Calculated properties

Q: What does HISS give for Ga_Si in 4H-SiC (h configuration on the Si sublattice, M(q = 0) = 1 μ_B, M(q = -1) = 0 μ_B) (remark: this method missed its lab check)?
A: The E(0/−) - E_VBM is 0.37 eV and the E_CBM - E(0/−) is 3.31 eV.
In experiments on SiC (4H, P63mc), the defect level above the valence band is 267 meV (for Ga, acceptor, photoluminescence) and the defect level above the valence band is 250 meV (for Ga, acceptor, photoluminescence).

Task: estimate the r²SCAN with HSE06 band edges result for Ruᵢ in ferroelectric LiTaO₃ (R3c, #161) (remark: a lower state may be missing; less sure for a partly filled d or f shell; an unsure finite-size correction; the host's gap is unsure).
Answer: E(5+/4+) - E_VBM 1.68 eV, E_CBM - E(5+/4+) 3.76 eV, E(4+/3+) - E_VBM 2.41 eV and E_CBM - E(4+/3+) 3.03 eV

Q: What does hybrid DFT (HSE06) give for Hᵢ in sinoite (Si₂N₂O) (spin magnetic moments of 0 and 1 μB in charge states +1 and 0, respectively) (remark: one charge is never the lowest (negative U))?
A: The E(+/0) - E_VBM is 4.40 eV and the E_CBM - E(+/0) is 2.20 eV.

Task: estimate the DD-RSH-CAM result for Arᵢ in zircon (ZrSiO₄) (remark: the carriers may be the host's own; a lower state may be missing; the guest may have taken a host atom's site; this method missed its lab check).
Answer: E(2+/0) - E_VBM 2.82 eV and E_CBM - E(2+/0) 5.15 eV

Q: What does r²SCAN with HSE06 band edges + a polaron self-interaction correction give for Gd_Zr in monoclinic ordered Hf₀.₅Zr₀.₅O₂ (P2₁, #4) (ordered phase of the alloy) (remark: the carriers may be the host's own; a charge may not be stable; the host's gap may be too narrow; the carriers probably lie mostly on the host's atoms; this method missed its lab check; 4f levels left out)?
A: The E(+/0) - E_VBM is 0.58 eV and the E_CBM - E(+/0) is 5.13 eV.

Task: estimate the HISS result for the (Hᵢ–Hᵢ) defect complex in baddeleyite-type HfO₂ (spin magnetic moments of 0 and 1 μB in charge states +2 and +1, respectively) (remark: one charge is never the lowest (negative U); the pair isn't bound at some charges; this method missed its lab check).
Answer: E(2+/+) - E_VBM 6.08 eV and E_CBM - E(2+/+) 0.50 eV

Q: What does DD-r²SCAN give for Au on Si's site in β-Si3N4 (P63/m) (net spin 0 μB at charge -1 and 1 μB at charge -2, in a metastable form at charge -1) (remark: a lower electronic state was found)?
A: The E(−/2−) - E_VBM is 2.53 eV and the E_CBM - E(−/2−) is 4.43 eV.

Q: What does hybrid DFT (HSE06) give for O on S's site in free-standing monolayer MoSSe (Janus 2H) (remark: depends on the cell's size; such values missed their lab check)?
A: The E(+/0) - E_VBM is -0.24 eV, the E_CBM - E(+/0) is 2.35 eV and the (+1/0) transition level referenced to vacuum is -6.31 eV.

Q: What does r²SCAN+rVV10 on r²SCAN geometries give for Ge_i in CDO (SiCOH), CH3/Si = 2/3 (average of the lowest-energy sites of the cells) (remark: not checked against measurements; the glass is a bond-switching model)?
A: The E(2+/+) - E_VBM is 1.70 eV and the E(+/0) - E_VBM is 1.75 eV.

Task: estimate the dielectric-dependent range-separated hybrid r²SCAN result for substitutional zirconium on the chlorine sublattice of an unsupported β-ZrNCl monolayer (remark: depends on the cell's size; such values missed their lab check).
Answer: E(2+/+) - E_VBM 2.45 eV, E_CBM - E(2+/+) 1.43 eV and (+2/+1) transition level referenced to vacuum -5.52 eV

Q: What does HSEsol give for Mg on Al's site in alpha-Al2O3 (R-3c) (in its lowest form at each charge) (remark: not checked against measurements)?
A: The E(+/0) - E_VBM is 0.22 eV, the pressure coefficient of the (+1/0) transition level relative to the valence band maximum is -10 meV/GPa and the pressure coefficient of EC − ε(+1/0) is 60 meV/GPa.

Q: What does r²SCAN+rVV10 give for free-standing 2H-WSe₂ monolayer with Zr at the W site (remark: such values missed their lab check)?
A: The E(+/0) - E_VBM is -0.19 eV, the E_CBM - E(+/0) is 1.89 eV, the (+1/0) transition level referenced to vacuum is -5.53 eV, the E(0/−) - E_VBM is 0.58 eV, the E_CBM - E(0/−) is 1.12 eV and the (0/-1) transition level referenced to vacuum is -4.76 eV.

Task: estimate the DD-RSH-CAM result for C_Ga in GaP (remark: this method missed its lab check).
Answer: E(+/0) - E_VBM 1.23 eV, E_CBM - E(+/0) 1.08 eV, E(0/−) - E_VBM 1.50 eV and E_CBM - E(0/−) 0.81 eV
In the lab, GaP (F-43m) shows a defect level above the valence band of 0.054 eV (for C, acceptor).

Task: estimate the hybrid DFT (HSE06) result for P_N in monoclinic ordered Sc₀.₁₂₅Al₀.₈₇₅N (Cm, #8) (ordered alloy, Wyckoff position 2a, coordinated by 4 Al at an average distance of 1.94 Å) (remark: an unsure finite-size correction; the host's gap may be too narrow).
Answer: E(6+/2+) - E_VBM 0.67 eV and E_CBM - E(6+/2+) 4.70 eV

Q: What does DFT (r2SCAN) give for Mn_Si in zinc-blende Si₀.₅Ge₀.₅ (chemically ordered alloy, most stable configuration at every charge state) (remark: not checked against measurements)?
A: The E(−/2−) - E_VBM is 0.63 eV, the pressure coefficient of the (-1/-2) transition level relative to the valence band maximum is 12 meV/GPa and the pressure coefficient of EC − ε(-1/-2) is -30 meV/GPa.

Q: What does HSE06 on r²SCAN geometries give for an added Mo atom in a-Si₄O₅N₂ (average of the lowest-energy sites of the cells) (remark: not checked against measurements; a learned potential made the glass)?
A: The E(3+/2+) - E_VBM is 0.41 eV, the E(2+/+) - E_VBM is 2.02 eV and the E(+/0) - E_VBM is 2.30 eV.

Q: What does r²SCAN with HSE06 band edges give for Mnᵢ in MgO (remark: a lower state may be missing; less sure for a partly filled d or f shell; the host's gap may be too narrow)?
A: The E(2+/+) - E_VBM is 3.19 eV, the E_CBM - E(2+/+) is 3.35 eV, the E(+/0) - E_VBM is 5.58 eV and the E_CBM - E(+/0) is 0.96 eV.

Q: What does r²SCAN+rVV10 with HSE06 band edges give for Y_Mo in rhombohedral MoS₂ (remark: the carriers may be the host's own; less sure for a partly filled d or f shell; this method missed its lab check)?
A: The E(−/2−) - E_VBM is 0.82 eV and the E_CBM - E(−/2−) is 0.60 eV.

Task: estimate the G0W0@r²SCAN + r²SCAN relaxation energies result for Y on Be's site in wurtzite BeO (P63mc) (remark: less sure for a partly filled d or f shell; the host's gap may be too narrow; the carriers may be the host's own; not converged with the cell's size; not checked against measurements).
Answer: E(+/0) - E_VBM 8.65 eV

Q: What does rev-vdW-DF2 give for substitutional Mo at an inner N site in a freestanding MoSi₂N₄ monolayer (remark: such values missed their lab check)?
A: The E(+/0) - E_VBM is 0.07 eV, the E_CBM - E(+/0) is 1.69 eV, the (+1/0) transition level referenced to vacuum is -5.51 eV, the E(0/−) - E_VBM is 1.40 eV, the E_CBM - E(0/−) is 0.36 eV and the (0/-1) transition level referenced to vacuum is -4.18 eV.

Q: What does r²SCAN+rVV10 + spin-orbit coupling give for Na_Sn defect in a free-standing 1T-SnS₂ monolayer (remark: the same atoms are lower as another defect; such values missed their lab check)?
A: The E(0/−) - E_VBM is 1.24 eV, the E_CBM - E(0/−) is 0.71 eV and the (0/-1) transition level referenced to vacuum is -5.87 eV.

Q: What does DD-RSH-CAM give for C on Ge's site in cristobalite-like GeSe2 (I-42d) (remark: the carriers may be the host's own)?
A: The E(0/2−) - E_VBM is 2.41 eV and the E_CBM - E(0/2−) is 0.47 eV.

Q: What does hybrid DFT (HSE06) give for a single Se atom adsorbed on a suspended 2H-WS₂ monolayer (remark: depends on the cell's size; such values missed their lab check)?
A: The E(+/0) - E_VBM is -0.27 eV, the E_CBM - E(+/0) is 2.63 eV and the (+1/0) transition level referenced to vacuum is -6.39 eV.

Q: What does DD-RSH-CAM give for P on Te's site in 2H-MoTe2 (P63/mmc) (remark: may be too deep; this method missed its lab check)?
A: The E(0/−) - E_VBM is 0.43 eV and the E_CBM - E(0/−) is 0.71 eV.